Computed values

When polar orthorhombic (Pca21) ZrO2 with Gd on 6.25% of the cation sites and compensating vacancies on 1.56% of the O sites (single-domain (001) epitaxial film at 0% in-plane biaxial strain, single Zr30Gd2O63 SQS, 1 ∥ long axis, 3 ∥ polarization defined relative to the fluorite phase) is calculated with r2SCAN+rVV10 (remark: not checked against measurements), the e33 is -1.24 C/m², the e31 is -0.74 C/m², the e32 is -1.64 C/m², the e15 is -0.04 C/m² and the e24 is 0.85 C/m². When the Mn(OH)(CO)2⁻ + CO channel of dissociative attachment to Mn(OH)(CO)3 in the gas phase is calculated with PBE0-D3(BJ)//ωB97X-D3(BJ) (remark: not checked against measurements; the double hybrid and the other functionals disagree; a ground state's spin is unsure), the thermochemical threshold E_th(0 K) is -0.27 eV.